{"compound": "CN₅Nb₅W", "space_group": "Cm", "system": "neutral vacant Nb site (VNb) (site 1 of 5), 36-site supercell", "method": "PBEsol", "DOS near EF (about ±0.4 eV) [states/eV per atom]": 0.260}
{"compound": "Co8Ge5Si3", "space_group": "R3", "system": "Zn substituting for Co (site 4 of 4), 1 in 16", "method": "r2SCAN", "DOS near EF (about ±0.4 eV) [states/eV per atom]": 0.384}
{"compound": "Hf₄InTe₈", "space_group": "R3̄m", "system": "neutral native Te interstitial (Teᵢ), 52-site supercell", "method": "SCAN+rVV10", "DOS near EF (about ±0.4 eV) [states/eV per atom]": 0.335}
{"compound": "Cu3Au-type Ni₃Sn", "method": "r2SCAN", "DOS near EF (about ±0.4 eV) [states/eV per atom]": 0.765}
{"compound": "Hf₃N₈TaZr₄", "space_group": "R3̄m", "system": "Ti on the Zr site (TiZr) (site 1 of 2), 1 out of 8", "method": "r2SCAN", "DOS near EF (about ±0.4 eV) [states/eV per atom]": 0.336}
{"compound": "fcc silver", "method": "WC", "DOS near EF (about ±0.4 eV) [states/eV per atom]": 0.264}
{"compound": "Mo₃S₆Te₂Ti", "space_group": "P1", "method": "LDA", "DOS near EF (about ±0.4 eV) [states/eV per atom]": 0.385}
{"compound": "AlCuNb", "space_group": "I4mm", "system": "neutral H in an interstitial position (Hᵢ), 27-site supercell", "method": "HSE06", "DOS near EF (about ±0.4 eV) [states/eV per atom]": 0.288}